Calculated properties

compound, symmetry, theory, result
FeCoS3, No. 36, r2SCAN, mean Bader atomic volume of cobalt 9.6 Å3; mean Bader atomic volume of iron 9.1 Å3; mean Bader atomic volume of sulfur 16.1 Å3
TaAsO4, No. 12, r²SCAN+rVV10, mean Bader atomic volume of tantalum 8.8 Å3; mean Bader atomic volume of arsenic 19.3 Å3; mean Bader atomic volume of oxygen 13.5 Å3